With r2SCAN, we obtain for niobium-doped WS₂ with a dopant concentration of 10^20.17 cm⁻³, annealed at 600 °C after growth at 950 °C, an anion share of 0.6 and a hydrogen partial pressure of 10^−3.5 bar (remark: hydrogen from H2 or its compound with the anion, whichever gives it the lower chemical potential; an upper limit) a log10 of the compensating charge per cm³ of 12.
With r2SCAN, we obtain for Cu₂O doped to 10^18 cm⁻³ with sodium and grown at 900 °C with the anion chemical potential a fraction 0.4 of the way from the anion-poor to the anion-rich limit a log10 of the compensating charge per cm³ of 16.23.
With r2SCAN, we obtain for Ge, doped with 10^20.11 cm⁻³ Ga, grown at 720 °C (remark: an upper limit) a log10 of the compensating charge per cm³ of 12.